First-principles data

Ge (Fd-3m) (under a constant hydrostatic pressure of 8 GPa, in tension along [111], other stresses relaxed, stress and strain counted from the hydrostatic state) was studied in DFT-r2SCAN, where its transverse strain along [1-10] at 1% tensile strain equals -0.2 %, its transverse strain along [1-10] at 2.5% tensile strain equals -0.5 %, its transverse strain along [1-10] at 5% tensile strain equals -0.9 %, its transverse strain along [1-10] at 7.5% tensile strain equals -1.3 %, its transverse strain along [1-10] at 10% tensile strain equals -1.6 % and its transverse strain along [1-10] at 12.5% tensile strain equals -1.9 %.
gallium monoarsenide (F-43m) ([111] tensile test under a steady hydrostatic tensile preload of 2 GPa, otherwise free to deform, stress and strain zeroed after preloading) was studied in DFT-r2SCAN, where its transverse strain along [1-10] at 13.8% tensile strain equals -1.0 %, its transverse strain along [1-10] at 15% tensile strain equals -1.0 % and its transverse strain along [1-10] at 17.5% tensile strain equals -0.9 %.